DFT-r2SCAN gives the (10-11) surface of Li2NbF6 (P-31m) (ending in F over F and Li, from the bulk band edges) an ionization potential of 5.12 eV.

DFT-HSE06 predicts that Al on Zn's site next to Cl on S's site in zinc-blende ZnS (F-43m) (remark: the host may rearrange around Al_Zn–Cl_S(0)) has a net spin moment (charge 0) of 0 μB.

r²SCAN with HSE06 band edges predicts that a B monovacancy in CaB4S7 (Pmn2_1, orthorhombic) (4b (0.25, 0.17, 0.39)) (remark: further charges may be stable) has an emission width at 300 K (electron capture at charge -2) of 0.40 eV.

r²SCAN with HSE06 band edges predicts that Y replacing Sr in SrSeO3 (strontium selenite) (P2_1/m, monoclinic) (growth conditions giving the lowest defect formation energy) has a formation energy with Fermi level at valence band top (charge +1) of -1.74 eV, a formation energy with Fermi level at valence band top (charge 0) of 1.74 eV and a formation energy with Fermi level at valence band top (charge -1) of 5.47 eV.

r²SCAN+rVV10 with HSE06 band edges predicts that Cd on Cu's site in Cu2CdSnTe4 (I-42m) has a transition level above valence band (+1/0) of 0.69 eV and a transition level below conduction band (+1/0) of 0.02 eV.

r²SCAN with HSE06 band edges predicts that N on Sn's site in half-Heusler TaCoSn (F-43m) (in the growth that favours it most) has a formation energy with Fermi level in mid gap of 6.14 eV.

r²SCAN+rVV10 with HSE06 band edges predicts that vanadium replacing Li in K2LiInAs2 (Cmce, orthorhombic) has an emission width at 300 K (electron capture at charge +2) of 0.27 eV.

DFT-HSE06 gives 1:2 ordered perovskite barium calcium niobate(10-10) (outermost layer half a layer of BaCaO, subsurface 2 O, from the bulk band edges) an ionization potential of 4.96 eV.

DFT-r2SCAN predicts that diffusion of the Te_Si-V_Si complex in diamond-cubic silicon (neutral charge state, unpaired electrons: 2) (remark: If the spin changes on the way, to 0 unpaired electrons, the barrier in r2SCAN could be as low as 1.95 eV; If the spin changes on the way, to 0 unpaired electrons, the barrier in HSE06 could be as low as 1.97 eV) has a migration barrier (in all three dimensions) of 2.09 eV and a top of the highest hop in which the guest moves of 0.41 eV.

r²SCAN+rVV10 predicts that NaGdSe2(10-11) (R-3m, rhombohedral) (outermost layer half a layer of Na, subsurface Se, from the bulk band edges) has an ionization potential of 5.20 eV.

r²SCAN+rVV10 gives the (001) surface of C7H14AgF3O3S4Si (P21) (ending in H over half a plane of H, H, C and 2 H) a surface energy of 0.07 J/m².

r²SCAN+U gives a (001)-oriented surface of W2O2(PO4)(P2O7) (P-1, triclinic) (outermost layer O, subsurface O and WO2, from the bulk band edges) an ionization potential of 7.76 eV.

DFT-HSE06 gives a (010)-oriented surface of Rb3AsO4 (rubidium orthoarsenate) (Pnma, orthorhombic) (outermost layer Rb, subsurface O, from the bulk band edges) an ionization potential of 5.09 eV.

r²SCAN+U+rVV10 predicts that MnIn2Cl2F2 (C2/m) has a layer thickness between outermost nuclei of 3.66 Å, a layer strain when freed of 0.0 %, a layer spacing in the crystal of 6.67 Å and a shortest contact between layers of 3.56 Å.

DFT-r2SCAN gives TiTaO4 (Cmmm, orthorhombic) a site moments (Ti) of 0.49 μB and a site moments (Ta) of 0.10 μB.

DD-RSH-CAM gives an O monovacancy in Ba3Lu4O9 (R3, rhombohedral) (9b (0.0, 0.54, 0.58)) (remark: further charges may be stable) a zero phonon line (hole capture at charge +1) of 4.11 eV, a relaxation energy (hole capture at charge +1) of 1.18 eV, a mean phonon energy (hole capture at charge +1) of 39 meV, a lower bound on the Huang Rhys factor (hole capture at charge +1) of 30.3, a classical barrier to nonradiative capture (hole capture at charge +1) of 1.81 eV and an emission peak if radiative (hole capture at charge +1) of 2.93 eV.

DD-RSH-CAM predicts that Ti in an interstitial position in ferroelectric LN (R3c, rhombohedral) has a transition level above valence band (+4/+3) of 3.93 eV, a transition level below conduction band (+4/+3) of 2.28 eV, a transition level above valence band (+3/+2) of 5.36 eV and a transition level below conduction band (+3/+2) of 0.84 eV.

DFT-r2SCAN gives H in an interstitial position adjacent to Ca replacing Hf in monoclinic hafnia (P2_1/c, monoclinic) (remark: the host may rearrange around Ca_Hf–H_i(+1); the host may rearrange around Ca_Hf(0)) a binding energy (positive if they attract) (Ca_Hf(0) + H_i(+1) → Ca_Hf–H_i(+1)) of 0.21 eV.

DFT-r2SCAN gives the dilute limit of Ir doping in La2Zn6Ge3 (P-62m, hexagonal) (remark: it replaces Zn; with a chemical potential of -0.16 eV for the replaced atom) a heat of solution from its element of -0.63 eV.

r²SCAN with HSE06 band edges gives H in an interstitial position in Zn4B6O13 (I-43m, cubic) a transition level above valence band (+1/-1) of 4.08 eV and a transition level below conduction band (+1/-1) of 1.40 eV.

r²SCAN with HSE06 band edges gives H in an interstitial position in BaAuSF (Cmme, orthorhombic) a unpaired electrons (charge +1) of 0.00, a unpaired electrons (charge 0) of 1 and a unpaired electrons (charge -1) of 0.00.

r²SCAN+rVV10 predicts that a chemically disordered alloy of Ca1.524Ba1.476SnO (Pm-3m, cubic) has a volume of 27.2 Å³ per atom.

r²SCAN+U predicts that the (110) surface of Rb2KFeF6 (Fm-3m) (ending in 2 F over Rb2KFeF2) has an outer atoms move out from slab middle (F) of -0.24 Å.

r²SCAN with HSE06 band edges gives La replacing Hg in HgBeSe2 (I-42d, tetragonal) (growth conditions giving the lowest defect formation energy) (remark: further charges may be stable) a formation energy with Fermi level in mid gap of 1.52 eV.